crystal	symmetry	system	theory	remark	result
Nb₄NiBi₂ intermetallic	I4/mcm	-	r²SCAN	with spin-orbit coupling	energy above competing phases 40 meV/atom
double perovskite FeCa₂SbO₆	-	(012)-oriented surface	r2SCAN+U	-	surface energy 1.54 J/m²
ZrNiGe2	Pbam	-	r²SCAN	-	shear modulus 80 GPa; Young's modulus 203 GPa
8H-SiC	P63mc	Zn on Si's site	the study of a defect (r2SCAN, against HSE06's band edges)	-	defect's formation energy in mid-gap, under the growth that favours it 3.69 eV
Ga₃SiCN₃	Pm	-	r²SCAN	-	volume 11.2 Å³ per atom
NaAg3Ta12O32	P222	-	HSE	-	volume 11.0 Å³ per atom
zirconium lead carbide (Zr₃PbC)	Pm3̄m	(111)-oriented surface	r2SCAN+rVV10	-	surface energy 1.83 J/m²
La₃Ni₄Ga₄ intermetallic	I4̄3m	(110)-oriented surface	r²SCAN	-	work function 2.58 eV
cubic Sn₂K₂O₃	-	-	DD-RSH-CAM with spin-orbit coupling	-	calculated excess of the least direct gap over the band gap by DD-RSH-CAM 0.01 eV
Sc2Ni2Si	Immm	-	GGA-PBEsol	-	net moment 0.00 μB per atom
lanthanum bismuth oxide (La₄Bi₂O₉)	P1	interstitial O	the study of a defect (r2SCAN, against HSE06's band edges)	-	defect's formation energy in mid-gap, under the growth that favours it -1.13 eV; interstitial's formation energy in mid-gap, from its element -2.25 eV
Ca4Fe2O7	Cmce	-	r²SCAN	-	energy of formation -2.63 eV per atom